Computed values

| Compound | Space group | System | Theory | N(E) within ~0.2 eV of E_F [states/eV per atom] |
|---|---|---|---|---|
| TaW | - | (100) thin film, thickness of about 11 Å, with substitution of the outermost Ta by Ti | LDA | 1.087 |
| ZrMoTe8 | P422 | (100) face, film thickness 19.4 Å | PBE | 0.580 |
| MoPt2 | Immm | (010) surface, 9.8 Å film | PBEsol | 0.864 |
| WRu3 | P63/mmc | (0001) surface, 4.3 Å film | PBEsol | 1.121 |